Calculated properties

DFT-r2SCAN gives near-interfacial O_i defect in an a-La₂O₃/a-SiO₂ stack (4.4 Å into the amorphous La2O3 from interface 1, bonded to 2 La + 1 Si at charge +2, bonded to 2 La + 1 Si at charge -2) (remark: one site in one model; shallow levels aren't counted; includes a wider rearrangement of the stack; the defect moves or rebonds away from this site; its depth differs with its charge) an equilibrium charge state for EF = E_VBM of a-La₂O₃ of 2 e and a q(EF = E_CBM), a-La₂O₃ of -2 e.
DFT-HSE06 predicts that P on In's site next to a vacancy of In in zinc-blende InP (space group F-43m) (charge 0, spin 1/2, about Cs symmetry, nucleus: In with 4 P at 2.51 to 2.73 Å, 6.27 Å from the atom with the most spin, mean of 2 alike) (remark: a lower, rearranged state exists) has a net spin within the atom's Voronoi cell of 0.007 electrons, a Ns↑ − Ns↓ in the atom's PAW sphere of 0.002 electrons, an atomic p spin population ρp (PAW sphere) of 0.005 electrons and a d-projected spin magnetization within the atom's PAW sphere of 0.001 electrons.
ωB97M-V/SMD//B3LYP-D4 predicts that the aqueous cleavage of the Si-Sb bond of SiH2(OH)-SbH2 (a cluster model of antimony-doped silicon) by water (helped by NH3) (3 further explicit waters, etchant at 1 mol/L, associative path) (remark: this method missed its lab check) has an electronic energy change from the isolated reactants to the product complex of -103.5 kJ mol⁻¹.
r²SCAN+rVV10 predicts that the reaction OH(surface) + 1/2 Br2(g) → Br(surface) + 1/2 O2(g) + 1/2 H2(g) on hydroxylated rutile SnO2(110), with 4.7 terminal OH and 4.7 bridging OH per nm², after replacing 9.3 OH per nm² by Br (1.29 nm² cell) (remark: not checked against measurements; sensitive to the slab's thickness) has a mean reaction energy between zero coverage and this coverage of 2.10 eV.
PBEsol on HSE06 geometries gives a vacancy–Ga defect pair (V_Al–Ga_Al) in alpha-alumina (space group R-3c, rhombohedral) (charge -1, spin 1, about C1 symmetry, nucleus: Al with 6 O at 1.89 to 1.94 Å, part of the defect, 3.74 Å from the atom with the most spin) a ²⁷Al quadrupolar coupling constant of 3.75 MHz and a net spin within the atom's Voronoi cell of 0.000 electrons.
LAK on r²SCAN geometries gives an In atom (bonded to 6 O at 2.11 to 2.27 Å) in am-In₂O₃ (defect-free, quenched sample 5) (remark: such values missed their lab check, which had only other elements; a learned potential made the glass) a ¹¹⁵In quadrupolar coupling constant C_Q of -140 MHz.
DFT-r2SCAN gives the O self-interstitial (Oᵢ) in β-gallium oxide (net spin 0 μB at charge 0 and 1 μB at charge -1, in a metastable form at charge 0) (remark: one charge is never the lowest (negative U); one vibration describes it poorly; such values missed their lab check) a Huang–Rhys factor S for relaxation in charge state 0 from the geometry of charge state -1 of 62, a 1D effective phonon energy ħΩ, charge 0, 0/-1 CCD of 31 meV and a 1D effective phonon energy ħΩ, charge -1, 0/-1 CCD of 34 meV.
DFT-PBEsol gives the band of the antisymmetric Si-O stretch of O bonded to two Si (one mode per cell) at the reacting site before the step O-SiMe3* + SiCl4 → O-SiCl3* + SiMe3Cl (earlier: SiMe3(NMe2) binds at O-H and loses NMe2 as HNMe2) on hydroxylated (101) face of α-cristobalite SiO₂ with 4.9 OH nm⁻² present as single silanols (1.6 nm² cell) (remark: not checked against measurements; rough, from few k-points) an infrared band strength per cell, summed over the two in-plane axes of 12 km/mol.